Computed values

hydroxylated α-cristobalite SiO2(101) (single silanols, 4.9 OH/nm²), band of the O-H stretch of weakly hydrogen-bonded OH bonded to Si (the lower in wavenumber of 2 such; one mode per cell) at the reacting site before the step O-SiMe3* + AlMe3 → O-AlMe2* + SiMe4 (earlier: SiMe3(NMe2) binds at O-H and loses NMe2 as HNMe2), A_cell = 1.6 nm²; r2SCAN+rVV10 (remark: such values missed their lab check in r2SCAN+rVV10); wave number (harmonic) 3696 cm-1; ν̃_harm with H replaced by ²H 2692 cm-1
hydroxylated m-HfO2(-111) with 2.3 terminal and 2.3 bridging OH groups per nm², band of the antisymmetric deformation of CH3 bonded to Al and Hf (the higher in wavenumber of 2 such; one mode per cell) at the reacting site after the step O-H* + AlMe3 → O-AlMe2* + CH4, A_cell = 1.3 nm²; GGA-PBEsol (remark: such values missed their lab check in r2SCAN+rVV10; the product may have lower forms); wave number (harmonic) 1390 cm-1
hydroxylated α-Al2O3(0001), with 15.3 bridging OH per nm², band of the O-H stretch of hydrogen-bonded OH bonded to two Al (the lower in wavenumber of 2 such; one mode per cell) at the reacting site after the step O-H* + SiPh(OMe)3 → O-SiPh(OMe)2* + MeOH, 1.4 nm² cell; r2SCAN+rVV10 (remark: such values missed their lab check in r2SCAN+rVV10; the product may have lower forms); wave number (harmonic) 3610 cm-1; ν̃_harm with H replaced by ²H 2629 cm-1
clean Si(001)-2×1, band of the antisymmetric stretch of H bonded to Si and Sn (one mode per cell) at the reacting site after the step SnH4(g) → SnH3* + H* (at neighbouring atoms of two dimers in one row (bare Si and bare Ge)), 2.4 nm² cell; GGA-PBEsol (remark: the product may have lower forms); wave number (harmonic) 1321 cm-1
(0001) face of beta-Si3N4 carrying 6.0 NH2 sites and 6.0 NH sites per nm², band of the Si-N stretch of NH2 bonded to Si (mixed with the motion of the slab's own bonds; 6 modes per cell) at the reacting site before the step N-MoF5* + NH3 → N-MoF4(NH2)* + HF (earlier: MoF6 binds at N-H and loses F as HF; one surface proton had also moved), A_cell = 1.5 nm²; GGA-PBEsol (remark: such values missed their lab check in r2SCAN+rVV10; less sure, as it couples to atoms that were held); intensity-weighted average harmonic wavenumber 850 cm-1
Ru(0001), with a quarter layer of O in hcp hollows (2×2), band of the in-plane vibration of H bonded to three Ru (the higher in wavenumber of 2 such; one mode per cell) at the reacting site after the step MeOH → OMe* + H* (MeOH dissociates at a bond to H), 1.0 nm² cell; r2SCAN+rVV10 (remark: such values missed their lab check in r2SCAN+rVV10; the product may have lower forms); wave number (harmonic) 859 cm-1; ν̃_harm with H replaced by ²H 608 cm-1